hexagonal ordered Ge1.5Si1.5N4 (#174), point defect Sb_Si, 1 in 6 by DFT-LDA (remark: doubtful: it includes the strain energy of another functional's geometry) -> substitutional energy 6.2 eV